With PBEsol, we obtain for a (0001)-oriented rhombohedral intermetallic TaNb₂Co₉ surface [No. 166] (18.5 Å film) a mean distance to the nearest neighbour of 2.463 Å, a distance between the film's outermost nuclei of 16.42 Å and a shortest distance between two atoms of 2.403 Å.
With vdW-DF2, we obtain for a (110)-oriented tetragonal intermetallic Zr₃Ti₂Ag surface [No. 123] (8.7 Å film) (remark: doubtful: it includes the strain energy of another functional's geometry) a surface energy of 1.32 J/m2.
Calculations on As replacing S (As_{S}) (site 1 of 3) in trigonal hafnium tin sulfide HfSn₂S₆ [No. 164] (1 in 24) with r2SCAN+D3(BJ) (remark: doubtful: the moment doesn't fit the electron count, so bands are partly filled on this k-mesh) yield a net spin moment of the cell of 0.778 μB and a largest spin moment on one atom of 0.222 μB.
Calculations on a neutral Ti monovacancy (V_{Ti}) in tetragonal intermetallic TiNi₆Zn [No. 123] (32-atom cell, from the pure elements) with PBEsol yield a defect formation energy of 4.26 eV.
With r2SCAN+rVV10, we obtain for a neutral P monovacancy (V_{P}) in cubic titanium phosphide Ti₄P₃ [No. 220] (28-atom cell) a density of states within about 0.4 eV of the Fermi level of 0.590 states/eV per atom.
With AM05, we obtain for P substituting for N in antiferroelectric NaCN [Pmmn] (1 in 16) a computed widest gap near the Fermi level of 3.531 eV and a computed gap between filled and empty levels of 3.531 eV.
With PBEsol, we obtain for N replacing Se (N_{Se}) (site 2 of 4) in monoclinic Zn₂SSe [No. 6] (1 in 8) a substitution energy of 2.72 eV.
Calculations on a sheet of In3GaTe4 with HSE06 yield an ionization energy of 5.80 eV.
Calculations on Li3TbBi2 [P-3m1] with HSE06 yield a computed band gap of 0.00 eV.
Calculations on VPt3S2Se6 [Pm] with LDA (remark: doubtful: it includes the strain energy of another functional's geometry) yield an energy of formation of -0.42 eV/atom.
With mBEEF, we obtain for orthorhombic intermetallic Cr₃Fe₂Ir₄ [No. 71] (remark: not the ground state; doubtful: it includes the strain energy of another functional's geometry) an energy of mixing from Fe5Ir4 and Cr5Ir4 in the I4/mmm structure of 9.765 meV/atom.
With HSE06, we obtain for Sn replacing P (Sn_{P}) in hexagonal calcium gold phosphide CaAuP [No. 194] (1 in 8) a computed gap between filled and empty levels of 0.000 eV.
Calculations on In replacing Hg (In_{Hg}) (site 3 of 4) in monoclinic magnesium mercury telluride MgHg₄Te₅ [No. 8] (1 in 12) with HSE06 (remark: doubtful: it includes the strain energy of another functional's geometry) yield a substitution energy of 0.19 eV.
With r2SCAN+rVV10, we obtain for rhombohedral intermetallic MgLaPt₄Al₂ [No. 166] a density of states within about 0.2 eV of the Fermi level of 0.352 states/eV per atom.
With r2SCAN, we obtain for a (112̄0)-oriented rhombohedral intermetallic Sr₂MgZn surface [No. 160] (7.1 Å film) a surface energy of 0.53 J/m2.
Calculations on a (010)-oriented monoclinic Si surface [No. 11] (11.5 Å film, hydrogen-capped) with PBEsol yield an ionization energy of 4.83 eV.
With r2SCAN, we obtain for tetragonal samarium manganese silicide SmMnSi [No. 129] (remark: doubtful: it relaxed to a cell whose proportions differ from the given one's by over 8%) a net moment of 3.37 μB/atom.
Calculations on tetragonal yttrium niobium selenide YNbSe₄ [No. 88] with r2SCAN yield a density of 5.201 g/cm³, a mean distance to the nearest neighbour of 2.511 Å, a lattice constant a of 6.593 Å, a lattice constant c of 14.62 Å and a mean distance from Nb to its 4 nearest neighbours of 2.421 Å.
Calculations on a (110)-oriented monoclinic Cu₂HfSe₂Te surface [No. 12] (7.7 Å film) with HSE06 yield an electron affinity of 3.90 eV.
With v2-sregTM, we obtain for hexagonal hafnium nitride HfN [No. 189] a density of states within about 0.4 eV of the Fermi level of 0.510 states/eV per atom.
Calculations on the (11-20) surface of RbCrVCl6 [P312] (12.4 Å film) with LDA yield a net moment of 0.67 μB/atom.
Calculations on a (110)-oriented orthorhombic plutonium antimonide PuSb₂ surface [No. 64] (4.3 Å film) with PBEsol yield a work function of 4.23 eV.
Calculations on Ta replacing Ti (Ta_{Ti}) in tetragonal intermetallic TiPt₂Cu [No. 139] (20% Ta) with TM yield a density of states within about 0.4 eV of the Fermi level of 0.394 states/eV per atom.
With HSE06, we obtain for the (11-20) surface of wurtsalt ZnZrN2 [P3m1] (4.9 Å film) a computed band gap of 2.75 eV.